First-principles data

An In atom (bonded to 5 O; 3.94 Å from the defect) at an O vacancy holding two H (charge +2; as one H on metal and a hydroxyl; the missing O was bonded to 3 In; nearest metals In at 1.9 Å, In at 2.2 Å, In at 2.7 Å, In at 3.1 Å and In at 3.3 Å) in amorphous In-Zn-O with In:Zn = 5:1 was studied in r²SCAN (remark: such values missed their lab check, which had only other elements; a learned potential made the glass), where its indium-115 quadrupolar coupling C_Q equals -189 MHz and its η (EFG) equals 0.50.
An In atom (bonded to 5 O at 2.07 to 2.57 Å) in amorphous indium gallium zinc oxide with an atomic ratio of In:Ga:Zn = 3:1:1 (defect-free, melt-quenched sample 7) was studied in r²SCAN (remark: such values missed their lab check, which had only other elements; a learned potential made the glass), where its indium-115 quadrupolar coupling C_Q equals 218 MHz and its η (EFG) equals 0.69.
An In atom (bonded to 6 O at 2.10 to 2.35 Å) in In2O3 in the amorphous phase (defect-free, melt-quenched sample 6) was studied in r²SCAN (remark: such values missed their lab check, which had only other elements; a learned potential made the glass), where its indium-115 quadrupolar coupling C_Q equals 173 MHz and its η (EFG) equals 0.55.
Within LAK on r²SCAN geometries, an In atom (bonded to 5 O; 3.57 Å from the defect) at an O vacancy (charge 0; the missing O was bonded to 3 In and 1 Zn; nearest metals In at 1.2 Å, In at 2.2 Å, In at 2.4 Å, Zn at 2.6 Å and In at 3.6 Å) in amorphous In-Zn-O with In:Zn = 2:1 (remark: such values missed their lab check, which had only other elements; a learned potential made the glass; it may ionize in a larger cell) is found to have an indium-115 quadrupolar coupling C_Q of -130 MHz.